Computed values

## AlRh (Pm-3m), Ru impurity, element-rich limits at μi = μi(pure element) or where a vacancy formation energy reaches zero, other compounds neglected
RPBE on r2SCAN geometries results
remark: the same calculation in r2SCAN missed its lab check; this route is in doubt
equilibrium activation energy of diffusion by Al vacancies, from its most stable site (Rh-rich): 3.37 eV
equilibrium activation energy of diffusion by Al vacancies, from its most stable site (Al-rich): 8.13 eV

## Al2Au (Fm-3m), Mn impurity, element-rich limits at μi = μi(pure element) or where a vacancy formation energy reaches zero, other compounds neglected
DFT-r2SCAN results
remark: this method missed its lab check
equilibrium activation energy of diffusion by Al vacancies, from its most stable site (Au-rich): 2.22 eV
equilibrium activation energy of diffusion by Al vacancies, from its most stable site (Al-rich): 2.99 eV